Formula & Space group & System & Method & Distance from Si to its nearest atom (at the core, charge -1) [Å] & Löwdin charge of Si (at the core, charge -1) [e] & Distance of its best site from the core's centre (charge -1) [Å] & Excess Voronoi volume of its best site in the clean core (charge -1) [%] \\
\hline
GaAs & F-43m & Si on Ga's site at the Ga core of the perfect 60° dislocation, Burgers vector 1/2⟨110⟩, line along ⟨110⟩, glide plane (111), core structure: glide set, with a 5/7 ring and a single period, one defect per 16.0 Å of line & r²SCAN & 2.34 & 0.13 & 1.0 & 16.6 \\